dissociation of adsorbed CH2NH2 into CH2NH* and H* on Al-terminated NiAl(100) was studied in r²SCAN+rVV10//rev-vdW-DF2 (remark: not checked against measurements), where its reaction energy relative to isolated adsorbed species, without coadsorbate interactions equals -0.46 eV.
An In atom (bonded to 6 O; 3.29 Å from the defect) at interstitial H (charge -1; as H on metal; nearest metals In at 1.9 Å, In at 2.0 Å, In at 2.9 Å, In at 3.1 Å and In at 3.3 Å) in non-crystalline In-Zn oxide of metal composition In:Zn = 5:1 was studied in r²SCAN (remark: such values missed their lab check, which had only other elements; a learned potential made the glass; usually not the lowest form at this charge; includes a lasting rearrangement of the glass), where its indium-115 quadrupolar coupling C_Q equals -129 MHz and its asymmetry parameter of the nuclear quadrupole interaction equals 0.44.
Within r²SCAN-D4/SMD//B3LYP-D4, the reaction SiF2(NHSiH3)2 + H2O2 → SiH3(NH2) + SiF2(OOH)(NHSiH3) in aqueous solution (1 mol dm⁻³ in pure water, undissociated forms, no explicit solvent) (remark: checked against only a few measurements) is found to have a ΔG_rxn at 25 °C of -7.5 kJ/mol.
The recoil ejection of Al from the surface of initially clean Al(111) with 1.2 O atoms added per nm² (kick along the outward normal to Al, 9 Al-Al and 1 Al-O bonds to the surface, 0.76 Å below the highest atom, 0.83 nm² cell at 0 K, one trajectory at 5.224 eV recoil) was studied in r²SCAN molecular dynamics, where its kinetic energy of the aluminum atom's motion normal to the surface at 8.76 fs into the trajectory equals 4.84 eV, its kinetic energy of the aluminum atom's motion normal to the surface at 18.08 fs into the trajectory equals 4.40 eV, its kinetic energy of the aluminum atom's motion normal to the surface at 26.19 fs into the trajectory equals 4.00 eV, its kinetic energy of the aluminum atom's motion normal to the surface at 36.62 fs into the trajectory equals 3.33 eV, its kinetic energy of the aluminum atom's motion normal to the surface at 48.27 fs into the trajectory equals 2.55 eV and its kinetic energy of the aluminum atom's motion normal to the surface at 59.4 fs into the trajectory equals 1.90 eV.
Co_{i} diffusion in IrO2 [No. 136] was studied in RPBE on r²SCAN geometries (remark: not checked against measurements), where its E_m along [001] equals 0.31 eV, its barrier to long-range 3D migration equals 2.18 eV and its formation energy of the highest transition state for Co migration, referenced to bulk Co equals 2.92 eV.
Within optB86b-vdW on r²SCAN geometries, Sb dissolved in RuSi [No. 221] (chemical potentials bounded by the elemental phases or spontaneous vacancy formation, competing compounds not considered) (remark: the same calculation in r2SCAN missed its lab check) is found to have an equilibrium E_a for Si-vacancy-assisted diffusion from the ground-state site, Ru-rich of 2.06 eV and a Si-rich equilibrium activation enthalpy of diffusion via V_Si, with its most stable site as the zero of energy of 2.66 eV.
Within rev-vdW-DF2, an ordered monolayer of the alcohol C10H5F17O (R-OH → RO* + H*, R = 1H,1H,2H,2H-perfluorodecyl, H* on a surface anion) on bare tetragonal SrTiO3(001), TiO2-ended (packing density 1.65 molecules/nm², 1 per supercell) (remark: this kind of calculation missed its lab check; such tilts were far too large) is found to have a polar angle of the tail axis measured from the substrate normal of 69 °.
an interstitial Au impurity in hydrogenated silicon nitride dielectric (amorphous SiN:H, [H] = 20 at.%) (charge q = +1, average of all cells) was studied in DD-PBE0 on r²SCAN geometries (remark: not checked against measurements; the glass is a bond-switching model; the guest binds to a flaw of the glass in some cells), where its barrier to diffuse 10 Å from its lowest-energy site equals 2.18 eV.
Within ωB97X-D3(BJ), the gas-phase oxidative addition MoHCp(CO)2 + CH4 → MoH2(CH3)Cp(CO)2 (remark: the path may end in a higher isomer of the product) is found to have a S(products) − S(reactants) at 298 K and 1 bar of -150.3 J/(mol K) and a ZPE correction to ΔH_rxn of 4.2 kJ/mol.
Within B3LYP-D4/C-PCM, the aqueous oxidation of the Si-Si bond of Si(OH)3-SiH2CH3 (a cluster model of carbon-doped silicon) by H2O2 (stepwise oxidative pathway, 1 M etchant, 3 added explicit waters) (remark: this method missed its lab check) is found to have an increase in Gibbs energy at 25 °C across the pair of points setting the barrier in ωB97M-V of 92.4 kJ/mol.
In on Hf's site next to interstitial Cu in monoclinic HfO2 [P21/c] (charge +1, spin 1/2, about C1 symmetry, nucleus: Cu with 4 O at 1.90 to 1.93 Å, 1 In at 2.51 Å and 1 Hf at 2.58 Å, part of the defect and with the most spin) was studied in PBEsol on HSE06 geometries (remark: not checked against measurements), where its nuclear quadrupole coupling constant e²qQ/h of ⁶³Cu equals 8.12 MHz.
Within r²SCAN molecular dynamics, the recoil ejection of CuH from the surface of initially clean Cu(111) with 1.5 H atoms added per nm² (kick along the outward normal to the group CuH as a whole with ligands that it shared with its neighbours, which has 9 Cu-Cu and 2 H-Cu bonds to the surface and whose Cu lies 0.96 Å below the highest atom, 0.66 nm² cell at 0 K) (remark: this method missed its lab check on differences between elements' cohesive energies; may be off, as the trajectory didn't conserve energy well) is found to have a recoil energy threshold of 4.73 eV and a threshold recoil energy normalized to the frozen-atom removal energy of 0.98.
the reaction 2 Co(acac)3(g) + 11 SiCl4(g) → Co2Si(s) + 10 SiCl2(g) + 9 C2H2(g) + 12 CO(g) + 24 HCl(g) (acac: acetylacetonate) was studied in RPBE//rev-vdW-DF2 (remark: this method missed its lab check, putting depositions too far uphill), where its ΔE_elec of reaction equals 63.38 eV, its Δ_rG at 200 °C, p_i = 1 bar for every gas equals 26.65 eV, its Δ_rG at 300 °C, p_i = 1 bar for every gas equals 19.98 eV and its Δ_rG at 400 °C, p_i = 1 bar for every gas equals 13.32 eV.
Within r²SCAN, SZn [No. 216] (under [111] uniaxial tensile stress) is found to have a volumetric strain at a tensile strain of 13.8% of 9.3 %, a volumetric strain at a tensile strain of 15% of 10.7 % and a volumetric strain at a tensile strain of 17.5% of 14.1 %.
an isolated slab with 8 metal-atom layers built from bulk ferroelectric Pca21 ZrO2 in the (011) orientation (polar c axis, -3% in-plane biaxial strain, 1 OH⁻ on the P+ face and 1 H⁺ on the P− face per 36 Å²) was studied in HSE06 on r²SCAN+rVV10 geometries (remark: not checked against measurements; the bare film is only metastable; it may have no barrier to the lower form; only metastable), where its ΔE per surface charge pair added by H2O uptake, vs. the bare slab (negative if favorable) equals -4.042 eV.
The reaction B(CH3)3(g) → B(CH3)2* + CH3* (dissociative adsorption) at neighbouring atoms of two dimers in one row (bare Si and bare Si) on 2×1-reconstructed Si(001), otherwise H-terminated (in-plane supercell area 2.36 nm²) was studied in r²SCAN+rVV10, where its transition-state interatomic distance of the B–Si bond made in the reaction equals 2.14 Å, its transition-state interatomic distance of the C–Si bond made in the reaction equals 2.29 Å, its TS bond length of the B–C bond that is cleaved equals 1.80 Å and its lower bound on the size of the imaginary frequency along the reaction coordinate at the TS equals 431 1/cm.